compound & symmetry & case & theory & result \\
\hline
monoclinic Hg$_3$Te$_5$Zn$_2$ & C2, No. 5 & (100) face, 15.0 Å film & DFT-HSE06 & nearest-neighbor distance averaged over all atoms 2.650 Å; geometric slab thickness excluding atomic radii 15.12 Å; closest atom–atom distance 2.459 Å \\
rhombohedral KLa$_2$O$_6$Ta & R3, No. 146 & W$_{\mathrm{Ta}}$, 1 in 4 & r²SCAN+D3(BJ)-ATM & calculated widest DOS gap near the Fermi level E$_F$ 2.884 eV; calculated occupied-unoccupied gap 0.645 eV \\